First-principles data

formula, symmetry, method, result
CaAg2GeSi, #107, SevenNet-l3i5 (machine-learned potential), lowest optical phonon frequency at Γ (imaginary shown as negative) 67.43 cm-1
Ir2CuAl4, #166, MACE-MPA-0 (machine-learned potential), lowest optical phonon frequency at Γ (imaginary shown as negative) 64.24 cm-1
ordered Ba0.5Sr0.5ZrO3, #121, PBEsol, lowest optical phonon frequency at Γ (imaginary shown as negative) -57.43 cm-1; average high-frequency dielectric constant 4.819; n_∞ (orientational average) 2.195; birefringence Δn (n_e − n_o) 0.028
ZrNiCuSi2, I-4m2, SevenNet-l3i5 (machine-learned potential), lowest optical phonon frequency at Γ (imaginary shown as negative) 136.7 cm-1